Simulation summary

MgSe8Zn7 (F-43m, no. 216), As_Zn defect, an ordered alloy, on the 4b site with 4 Se neighbours at a mean 2.47 Å
functional: HSE06
nearest-neighbor As-Zn distance (charge state -1): 2.47 Å
off-center distance of the As dopant, charge state -1: 0.82 Å